Simulation summary

* hexagonal BN, ε_biax = +1% in the (0001) plane, all other strains zero: TPSS (remark: doubtful) harmonic average of the effective mass of holes over crystal directions 0.953 m_e
* rock-salt InN, (001) in-plane biaxial strain of -0.75%: PBEsol wavenumber of the lowest-lying optical phonon at the Brillouin zone centre (negative if imaginary) 246.1 cm^-1